DFT results

4H-carborundum, Si–Si complex (Si_C–Si_C), 4H polytype, charge +1, spin 1/2, on the hexagonal site of C and the hexagonal site of C, about Cs symmetry, nucleus: Si with 3 C at 1.86 to 1.87 Å and 1 Si at 2.22 Å, 2.22 Å from the atom with the most spin, mean of 2 alike
functional: PBEsol on HSE06 geometries
remark: the isotropic part lacks core polarization
isotropic HFCC of ²⁹Si: -45.0 MHz
²⁹Si anisotropic hyperfine parameter b (with A∥ = a + 2b): -14.3 MHz

diamond cubic elemental silicon [Fd-3m], Bi–S complex (Bi_Si–S_Si), charge 0, spin 1/2, about Cs symmetry, nucleus: Si with 1 S at 2.30 Å and 3 Si at 2.33 to 2.36 Å, 4.0 Å from the atom with the most spin
functional: r2SCAN on HSE06 geometries
remark: probably depends on the cell's size; the isotropic part lacks core polarization
isotropic HFCC of ²⁹Si: -24.1 MHz
²⁹Si anisotropic hyperfine parameter b (with A∥ = a + 2b): -8.57 MHz

β-trisilicon tetranitride, Al–Hf complex (Al_Si–Hf_Si), charge 0, spin 1/2, about Cs symmetry, nucleus: Si with 4 N at 1.69 to 1.77 Å, 3.39 Å from the atom with the most spin, mean of 2 alike
functional: HSE06 hybrid DFT
remark: the isotropic part lacks core polarization
isotropic HFCC of ²⁹Si: 4.68 MHz
²⁹Si anisotropic hyperfine parameter b (with A∥ = a + 2b): -0.49 MHz

alpha-quartz SiO2 [P3221], C on O's site next to interstitial Cu, charge +2, spin 1/2, about C1 symmetry, nucleus: Si with 3 O at 1.59 to 1.60 Å and 1 C at 1.85 Å, 1.85 Å from the atom with the most spin
functional: DD-PBE0 on HSE06 geometries
remark: may be spin-contaminated; the isotropic part lacks core polarization
isotropic HFCC of ²⁹Si: 40.0 MHz
²⁹Si anisotropic hyperfine parameter b (with A∥ = a + 2b): -2.80 MHz

hafnium(IV) silicate [I4_1/amd], Sb-for-Hf substitution, charge 0, spin 1/2, about D2d symmetry, nucleus: Si with 4 O at 1.62 Å, 3.01 Å from the atom with the most spin, mean of 2 alike
functional: r2SCAN on HSE06 geometries
remark: this charge is never the stable one; the isotropic part lacks core polarization
isotropic HFCC of ²⁹Si: 3.88 MHz
²⁹Si anisotropic hyperfine parameter b (with A∥ = a + 2b): -0.64 MHz

zircon-type ZrSiO4, F–P complex (F_O–P_Si), charge -1, spin 1/2, about C1 symmetry, nucleus: Si with 4 O at 1.60 to 1.63 Å, 3.65 Å from the atom with the most spin
functional: DD-PBE0 on HSE06 geometries
remark: this charge is never the stable one; the isotropic part lacks core polarization
isotropic HFCC of ²⁹Si: -10.2 MHz
²⁹Si anisotropic hyperfine parameter b (with A∥ = a + 2b): -0.56 MHz